Computed values

r2SCAN on HSE06 geometries gives Al-site Mg in theta-alumina (charge 0, spin 1/2, on the Al site with 6 O at a mean 1.93 Å, about C1 symmetry, nucleus: O with 3 Al at 1.77 to 1.87 Å, 2.64 Å from the atom with the most spin) (remark: HSE06, which gave the structure, may spread the hole too far) a ¹⁷O nuclear quadrupole coupling e²Qq/h of 3.30 MHz and a net unpaired spin inside the atomic Voronoi polyhedron of 0.062 electrons.

HSE06 predicts that the complex formed by O-site C and Hf-site In in monoclinic hafnium oxide (charge 0, spin 1/2, on the O site with 3 Hf at a mean 2.08 Å, about C1 symmetry, nucleus: O with 3 Hf at 2.13 to 2.18 Å and 1 In at 2.42 Å, 2.87 Å from the atom with the most spin) (remark: the sign means little, as η is near 1) has a ¹⁷O nuclear quadrupole coupling e²Qq/h of -0.54 MHz and a quadrupole asymmetry parameter of 0.93.